Simulation summary

N occupying the oxygen site in amorphous 2:2:1 In-Ga-Zn oxide, O site originally coordinated by three In atoms at 2.04, 2.06 and 2.07 Å by DFT-r2SCAN (remark: a learned potential made the glass; not checked against measurements, and a related check on crystals missed; a single hole may be bound too weakly; one site in one model) => E_CBM - E(+/0) 1.07 eV, E_CBM - E(0/-) 0.81 eV, E(+/0) - E_VBM 0.24 eV, E(0/-) - E_VBM 0.49 eV
H interstitial in amorphous In-Ga-Zn-O (In:Ga:Zn = 4:1:1), sample #4, 174 atoms by DD-PBE0 (remark: a learned potential made the glass; the activation energy is too high, to judge by measurements) => long-range diffusion barrier relative to the most stable site, q = +1 1.48 eV
Si2Cl6 on dried a-SiO2, free OH density 1.4 × 10¹⁴ cm⁻², with strained, exposed Si, coverage 0.69 × 10¹⁴ cm⁻², molecular state by RPBE-D3//r²SCAN+rVV10 (remark: the same calculation in r2SCAN+rVV10 missed its lab check; one small patch, and a learned potential made the glass; the surface is metastable, as it has a lower form; at best metastable, as a reacted form is lower in r2SCAN+rVV10) => adsorption energy, negative when adsorption is favourable -0.67 eV
InGaZnO4 in the amorphous state, Ga atom (bonded to 5 O; to 4 O without the defect; 3.48 Å from the defect) at an O vacancy (charge +2; the missing O was bonded to 1 In and 3 Zn; nearest metals Zn at 2.0 Å, In at 2.2 Å, Zn at 2.4 Å, Zn at 2.7 Å and Zn at 3.3 Å) by HSE06 on r²SCAN geometries (remark: such values missed their lab check; a learned potential made the glass; includes a lasting rearrangement of the glass; the sign means little, as η is near 1) => C_Q (e²qQ/h) of ⁷¹Ga -16.2 MHz